* monoclinic BaSr(CN2)Br2 [Cm, monoclinic]: r²SCAN energy offset between the first and second valence bands 0.03 eV
* Ru6Ga5Al [Cmmm]: r²SCAN spectral position of the reflectivity minimum 590 nm, reflectance at the dip 23 %
* V(CO3)2 [P21/c]: r2SCAN+U average net Bader charge per V atom 2.31 e, average net Bader charge per C atom 2.42 e, average net Bader charge per O atom -1.19 e
* K2Na2IO6 [C2/m]: r²SCAN mean K Bader volume 19.6 Å3, mean Na Bader volume 8.4 Å3, mean I Bader volume 8.4 Å3, mean O Bader volume 17.2 Å3
* monoclinic lithium silver plutonium sulfide (Li3AgPu2S6) [C2/m, monoclinic]: r²SCAN barycentre of the filled part of the S 3p band referenced to the valence band edge E_v -2.43 eV
* monoclinic SrPb2O2Se [P2_1/m, monoclinic]: r²SCAN electron effective mass in a direction tilted 19 degrees from the c axis 0.35 m₀, m_e*[010] 0.52 m₀, effective electron mass at 19° to the a* axis 1.5 m₀
* Pd2AuGa [P4/mmm]: r²SCAN interband part of Im ε(ω) at a photon energy of 0.5 eV 63, interband part of Im ε(ω) at a photon energy of 0.75 eV 27, interband part of Im ε(ω) at a photon energy of 1 eV 30, interband part of Im ε(ω) at a photon energy of 1.25 eV 23, interband part of Im ε(ω) at a photon energy of 1.5 eV 14, interband part of Im ε(ω) at a photon energy of 2 eV 12
* monoclinic Na3CeI4Br2 [C2, monoclinic]: r2SCAN+U magnetisation μ_0M 0.031 T
* tetragonal La4Ni intermetallic [I4/m, tetragonal]: r²SCAN optical reflectivity R at 450 nm 62 %, optical reflectivity R at 550 nm 64 %, optical reflectivity R at 633 nm 63 %, optical reflectivity R at 650 nm 64 %
* Rb2Se [Pnma]: r2SCAN+rVV10 shifted to the HSE06 gap long-wavelength refractive index 1.91, high-frequency dielectric constant 3.66, RI at 589 nm 2.02, Δn (long-wavelength limit) 0.019, refractive-index anisotropy at 589 nm 0.025, direct absorption onset at α = 1 μm⁻¹ 2.93 eV
* monoclinic cesium calcium protactinium selenide (Cs3Ca2PaSe6) [C2/m, monoclinic]: r2SCAN+rVV10 m_e* (DOS) 23 m₀, 300 K effective density of conduction-band states N_C 2.7e+21 cm^-3, energy difference between the first and second conduction bands 0.16 eV, m_h* 2.6 m₀, hole density-of-states effective mass 4.2 m₀, effective density of states in the valence band at room temperature 2.2e+20 cm^-3
* cubic V6FeGa intermetallic [Pm-3, cubic]: r²SCAN Ga 4p orbital occupancy per atom 2.7, centre of gravity of the occupied Ga 4p states with respect to the Fermi energy -3.15 eV
* triclinic CHO [P-1, triclinic]: r2SCAN+rVV10 mean C Bader volume 8.0 Å3, mean H Bader volume 2.2 Å3, mean O Bader volume 16.6 Å3
* tetragonal La4AuZn3 intermetallic [P4/mmm, tetragonal]: r²SCAN average net Bader charge per La atom 1.21 e, average net Bader charge per Au atom -1.52 e, average net Bader charge per Zn atom -1.11 e
* monoclinic potassium barium uranium iodide (K2BaUI8) [P2/m, monoclinic]: r2SCAN+U barycentre of the filled part of the U 5f band referenced to the valence band edge E_v -1.09 eV, I 5p orbital occupancy per atom 5.5, barycentre of the filled part of the I 5p band referenced to the valence band edge E_v -1.21 eV
* orthorhombic V6MnGa5 intermetallic [Cmmm, orthorhombic]: r²SCAN density of states at the Fermi level 0.35 per eV per atom
* cubic Bi2MnSe4 (manganese bismuth selenide) [Fd-3m, cubic]: r2SCAN+rVV10 G 15.7 GPa, Young's modulus 43.0 GPa, Poisson's ratio (μ) 0.37, mass density 6.52 g cm⁻³, B 55.6 GPa, universal anisotropy index (5G_V/G_R + K_V/K_R − 6) 0.31
* monoclinic cesium lithium tin iodide (Cs2Li2SnI6) [C2/m, monoclinic]: r2SCAN+rVV10 Cs 5p orbital occupancy per atom 6.0, barycentre of the filled part of the Cs 5p band referenced to the valence band edge E_v -7.95 eV, Sn 5s orbital occupancy per atom 2.0, barycentre of the filled part of the Sn 5s band referenced to the valence band edge E_v -5.21 eV, Sn 5p orbital occupancy per atom 1.6, I 5p orbital occupancy per atom 5.6
* tetragonal ZnIn2Ga intermetallic [P4/mmm, tetragonal]: r²SCAN interband part of Im ε(ω) at a photon energy of 0.5 eV 175, interband part of Im ε(ω) at a photon energy of 0.75 eV 92, interband part of Im ε(ω) at a photon energy of 1 eV 64, interband part of Im ε(ω) at a photon energy of 1.25 eV 42, interband part of Im ε(ω) at a photon energy of 1.5 eV 28, interband part of Im ε(ω) at a photon energy of 2 eV 13
* rhombohedral PtP2S6 [R3, rhombohedral]: r2SCAN+rVV10 average net Bader charge per Pt atom 0.53 e, average net Bader charge per P atom 1.24 e, average net Bader charge per S atom -0.50 e
* orthorhombic Sr5Ga9 intermetallic [Cmcm, orthorhombic]: r²SCAN mean Sr Bader volume 20.3 Å3, mean Ga Bader volume 26.6 Å3
* orthorhombic rubidium platinum uranium sulfide (RbPtUS3) [Cmcm, orthorhombic]: HSE06 theoretical min. direct gap 0.59 eV
* monoclinic lithium lead cerium sulfide (LiPb2CeS4) [P2/m, monoclinic]: r²SCAN E_f -1.3 eV atom⁻¹
* cubic VW2Cr intermetallic [Fm-3m, cubic]: r²SCAN theoretical band gap 0.0 eV
* orthorhombic Ba3SiN3H [Cmce, orthorhombic]: r²SCAN m_e* (DOS) 4.1 m₀, 300 K effective density of conduction-band states N_C 2.1e+20 cm^-3, energy difference between the first and second conduction bands 0.00 eV, m_h* 1.6 m₀, hole density-of-states effective mass 3.4 m₀, effective density of states in the valence band at room temperature 1.6e+20 cm^-3
* hexagonal CaCu intermetallic [P6_3/mmc, hexagonal]: r2SCAN+rVV10 plasma frequency ω_p 4.66 eV, √⟨v_F²⟩ 6.49 ×10⁵ m/s, ρ_0 × λ 15.5 ×10⁻¹⁶ Ω m², lowest plasma frequency ω_p 4.35 eV, maximum plasma energy ħω_p 4.81 eV, product of resistivity and electron mean free path along the most favourable axis 14.7 ×10⁻¹⁶ Ω m²
* hexagonal Sr3Zn2Al4 intermetallic [P-6m2, hexagonal]: r²SCAN interband part of Im ε(ω) at a photon energy of 0.5 eV 42, interband part of Im ε(ω) at a photon energy of 0.75 eV 39, interband part of Im ε(ω) at a photon energy of 1 eV 23, interband part of Im ε(ω) at a photon energy of 1.25 eV 13, interband part of Im ε(ω) at a photon energy of 1.5 eV 13, interband part of Im ε(ω) at a photon energy of 2 eV 17
* monoclinic rubidium praseodymium neodymium sulfide (Rb3PrNd2S6) [C2/m, monoclinic]: r2SCAN+rVV10 electron effective mass m* 0.56 m₀
* monoclinic rubidium praseodymium actinium telluride (Rb3Pr2AcTe6) [C2/m, monoclinic]: r2SCAN+rVV10 m_h* along a 0.49 m₀, hole eff. mass (b direction) 0.49 m₀, effective mass of holes along c* 2.3 m₀
* C16H28N10O10Zn [P-1]: r2SCAN+rVV10 mean Zn Bader volume 9.0 Å3, mean C Bader volume 9.0 Å3, mean O Bader volume 17.7 Å3, mean N Bader volume 12.3 Å3, mean H Bader volume 4.1 Å3
* tetragonal CaAu2ZnGa intermetallic [I-4m2, tetragonal]: r²SCAN N_3d(E_F) of Ca in states/(eV·Ca atom) 0.49, N_5d(E_F) of Au in states/(eV·Au atom) 0.092, N_3d(E_F) of Zn in states/(eV·Zn atom) 0.008, N_4s(E_F) of Ga in states/(eV·Ga atom) 0.079, N_4p(E_F) of Ga in states/(eV·Ga atom) 0.66
* monoclinic cesium potassium manganese bromide (CsKMnBr4) [P2_1/m, monoclinic]: r2SCAN+U+rVV10 electron effective mass m* 0.48 m₀